Computed values

low-cristobalite SiO2(101) with 4.9 single silanol groups per square nanometre, reaction O-Co(acac)2* + H2O → O-Co(OH)(acac)* + Hacac (co-reactant's ligand exchange; following O-H* + Co(acac)3 → O-Co(acac)2* + Hacac; the grafted Co is bonded to one O and one OH of the surface), periodic surface cell, 1.63 nm² by HSE06-D3(BJ)//r2SCAN+rVV10 (remark: r2SCAN+rVV10 missed its lab check on barriers; a lower path may exist; a spin crossing wasn't calculated) -> activation barrier relative to the adsorbed state 1.04 eV, ΔE‡_rev (adsorbed products) 0.04 eV
GaN(10-10), with one NH2 on each top Ga and one H on each top N, etch step *Ga + *NH2 + HF(g) + HF(g) → *Ga-F + HF(g) + NH3(g) (HF turning NH2 into NH3, with a second HF as the proton's relay), 0.99 nm² cell by HSE06-D3(BJ)//r2SCAN+rVV10 (remark: not checked against measurements; a higher saddle may lie on the way; the saddle covers only a later part of the step; the saddle covers only part of the step) -> activation barrier with respect to the path's initial configuration 1.00 eV, E(TS) − E(separated reactants) -1.11 eV, ΔE‡_rev (adsorbed products → TS) 0.64 eV, overall Ea (max. rise from any state to a later one, incl. desorption) 1.27 eV
uncovered monoclinic ZrO2 (001), etch step *OH + *OH → *O + H2O(g) (H2O forming from OH and a neighbouring OH; once the site has reacted with 2 HBr), 1.07 nm^2 surface supercell by rev-vdW-DF2//r2SCAN+rVV10 (remark: not checked against measurements; a higher saddle may lie on the way; the initial surface may have a lower form; the saddle covers only a later part of the step; the surface is metastable, as it has a lower form) -> reaction barrier with respect to the path's starting point 0.19 eV, overall activation barrier including product desorption (maximum energy increase from any state to a subsequent one) 1.30 eV
otherwise chlorine-terminated Ge(001) 2x1 surface, reaction SiHCl3(g) → SiCl3* + H* (dissociative adsorption) at the two atoms of one dimer (bare Ge and bare Ge), periodic surface cell, 2.56 nm² by r2SCAN+rVV10 (remark: this method missed its lab check on barriers) -> activation barrier relative to the adsorbed state 1.00 eV, apparent activation energy (TS relative to the separated reactants) 0.32 eV, barrier for the reverse reaction 1.93 eV, max(Ej − Ei) over all states i and later states j of the reaction path 1.00 eV
amorphous Al3O3N network, reaction Al-N + H2 → Al-H + H-N of one molecule with one Al-N bond, scission of one typical 1.85 Å bond, first shell of attacked Al: 2 O + 2 N, of departing N: 4 Al, Al–N–Al angles involving this bond 85°, 107° and 125° by r2SCAN+rVV10 (remark: barely checked against measurements; a learned potential made the glass; other bonds change too; probably about 0.2 eV too low, to judge by coupled cluster on molecules; the search is unsure in glasses with a metal; includes the molecule's move from another atom, where it may react more easily; the attacked bond doesn't fully break) -> activation energy relative to the molecule's lowest-energy state next to the bond 1.13 eV
α-phase Al2O3(0001) surface after hydroxylation, with an areal density of bridging OH of 15.3 nm⁻², reaction O-H* + Ni(iPr-amd)2 → O-Ni(iPr-amd)* + HiPr-amd (first ligand exchange; iPr-amd = N,N'-diisopropylacetamidinato), periodic surface cell, 1.37 nm² by r2SCAN+rVV10 (remark: this method missed its lab check on barriers; a higher saddle may lie on the way; a spin crossing wasn't calculated; crowded by its periodic images) -> activation barrier relative to the adsorbed state 0.60 eV, apparent activation energy (TS relative to the separated reactants) -0.88 eV, ΔE‡_rev (adsorbed products) 0.51 eV
(NH2 + H)/Si(100)-(2×1) at one pair per dimer with all NH2 along the same edge of the row, reaction N-H* + AlCl3 → N-AlCl2* + HCl (first ligand exchange), slab area 1.18 nm² per cell by rev-vdW-DF2//r2SCAN+rVV10 (remark: r2SCAN+rVV10 missed its lab check on barriers; the saddle may be that of another motion) -> energy barrier relative to the adsorbed reactants 0.90 eV, ΔE‡ relative to separated reactants -1.10 eV, backward barrier from an intermediate 0.33 eV, overall Ea (max. rise from any state to a later state, incl. desorption) 1.25 eV
clean NiO(100) slab, ligand transfer O* + SOCl2 → O-SOCl* + Cl*, which hands Cl to a top Ni atom (originally bonded to 5 O), 1.38 nm^2 surface supercell by r2SCAN+rVV10 (remark: not checked against measurements; a higher saddle may lie on the way; a surface atom is also pulled from its site; the saddle covers only a later part of the step; the saddle may be that of another motion) -> activation barrier relative to the adsorbed state 0.79 eV
wurtzite ZnO(10-10) with a hydroxylated surface: terminal OH 3.0 nm⁻², bridging OH 3.0 nm⁻², H2O 3.0 nm⁻², reaction O-H* + SiH2Cl2 → O-SiH2Cl* + HCl (first ligand exchange), periodic surface cell, 1.34 nm² by r2SCAN+rVV10 (remark: this method missed its lab check on barriers; a higher saddle may lie on the way) -> activation barrier relative to the adsorbed state 0.87 eV, apparent activation energy (TS relative to the separated reactants) -0.23 eV, activation energy of the reverse reaction starting from an intermediate 1.04 eV, effective energy barrier including the desorption step (largest climb from any state to any later state) 0.87 eV
amorphous La2Si2O7, reaction La-O + H2S → La-SH + H-O of one molecule with one La-O bond, at the bond with the lowest transition state found by PBE0-D3(BJ) on r2SCAN+rVV10 geometries (remark: barely checked against measurements; a learned potential made the glass; probably about 0.2 eV too low, to judge by coupled cluster on molecules; the search is unsure in glasses with a metal; the molecule may have easier ways to react; the attacked bond doesn't fully break) -> activation energy relative to the molecule's lowest-energy state next to the bond 0.20 eV
β-phase Si3N4(0001) at coverages of 6.0 NH2 nm⁻² and 6.0 NH nm⁻², reaction N-W(NtBu)2(NMe2)* + NH3 + NH3 → N-W(NtBu)2(NH2)* + HNMe2 + NH3 (co-reactant's ligand exchange; following N-H* + W(NtBu)2(NMe2)2 → N-W(NtBu)2(NMe2)* + HNMe2; the grafted W is bonded to one NH of the surface), slab area 1.50 nm² per cell by rev-vdW-DF2//r2SCAN+rVV10 (remark: r2SCAN+rVV10 missed its lab check on barriers; a higher saddle may lie on the way) -> energy barrier relative to the adsorbed reactants 1.86 eV, ΔE‡ relative to separated reactants 1.16 eV, ΔE‡_rev (adsorbed products → TS) 0.78 eV
GaAs(111)B-2×2 free of foreign adsorbates, reaction HCl(g) → Cl* + H* (dissociative adsorption) at two atoms of one trimer (bare As and bare As), periodic surface cell, 1.66 nm² by HSE06-D3(BJ)//r2SCAN+rVV10 (remark: r2SCAN+rVV10 missed its lab check on barriers; a lower path may exist) -> activation barrier relative to the adsorbed state 1.48 eV, apparent activation energy (TS relative to the separated reactants) 1.08 eV, barrier for the reverse reaction 0.07 eV